monoclinic Ga3AlO6 (Cm, #8), +2.25% shear strain between [100] and [010] / PET-OMAD-S (machine-learned potential) / energy difference ΔE with respect to the unstrained lattice: 1.624 meV atom⁻¹ / tangential stress: 2.248 GPa